Compound; Symmetry; Case; Functional; Remark; Result
Tm2Te3; Fddd; single Te ↔ Tm site swap, charge: 0; r2SCAN+rVV10; ends as another defect, in which an exchanged atom lies far from the site that it was given; formation energy of a close antisite pair 7.10 eV
BeZnSi2As4; I-4; C_{As} center, at the chemical potential limit most favorable to the defect; r2SCAN with HSE06 band edges; -; formation energy (EF = Eg/2) 1.63 eV